{"formula": "InAlS₃", "sg": "R32", "xc": "PBEsol", "formation energy per atom [eV atom⁻¹]": -0.83}
{"formula": "Ga2SeS", "case": "sheet", "xc": "LDA", "VBM depth below vacuum [eV]": 6.13}
{"formula": "Hf2CN", "sg": "P4/mmm", "xc": "PET-OMAD-S (machine-learned potential)", "Debye temperature derived from elastic moduli [K]": 515.2}
{"formula": "ordered MoS₁.₅Se₀.₅", "sg": "C2/m", "case": "freestanding sheet, 1 monolayer", "xc": "HSE06@PBE", "remark": "doubtful", "VBM depth below vacuum [eV]": 6.08}